CuPt$_{2}$S$_{4}$ (P2/m, #10) by r2SCAN -> avg. Bader vol. (Cu) 14.3 Å^3, avg. Bader vol. (Pt) 16.3 Å^3, avg. Bader vol. (S) 19.6 Å^3
HfZr$_{2}$Ir$_{2}$PdAl$_{3}$ (Amm2, #38) by r2SCAN -> avg. Bader vol. (Hf) 13.5 Å^3, avg. Bader vol. (Zr) 13.6 Å^3, avg. Bader vol. (Ir) 29.3 Å^3, avg. Bader vol. (Pd) 28.7 Å^3, avg. Bader vol. (Al) 9.2 Å^3
ScCoIrB$_{2}$ (I$\bar{4}$m2, #119) by r2SCAN -> avg. Bader vol. (Sc) 9.6 Å^3, avg. Bader vol. (Co) 11.0 Å^3, avg. Bader vol. (Ir) 17.6 Å^3, avg. Bader vol. (B) 9.0 Å^3
K2BaOsO5 (Immm) by r2SCAN -> avg. Bader vol. (K) 19.1 Å^3, avg. Bader vol. (Ba) 24.1 Å^3, avg. Bader vol. (Os) 9.8 Å^3, avg. Bader vol. (O) 14.2 Å^3
TbVO$_{3}$ (Pnma, #62) by r2SCAN+U -> avg. Bader vol. (Tb) 13.3 Å^3, avg. Bader vol. (V) 7.7 Å^3, avg. Bader vol. (O) 11.9 Å^3
ordered Ba$_{0.5}$Sr$_{0.5}$Ag$_{2}$ (Immm, #71) by r2SCAN -> avg. Bader vol. (Ba) 28.1 Å^3, avg. Bader vol. (Sr) 21.4 Å^3, avg. Bader vol. (Ag) 30.0 Å^3
Ca$_{5}$Si$_{2}$N$_{6}$ (C2/c, #15) by r2SCAN -> avg. Bader vol. (Ca) 12.9 Å^3, avg. Bader vol. (Si) 3.5 Å^3, avg. Bader vol. (N) 18.8 Å^3
Ca$_{2}$H$_{3}$B$_{5}$O$_{11}$ (C2, #5) by r2SCAN -> avg. Bader vol. (Ca) 12.2 Å^3, avg. Bader vol. (H) 2.1 Å^3, avg. Bader vol. (B) 1.3 Å^3, avg. Bader vol. (O) 14.2 Å^3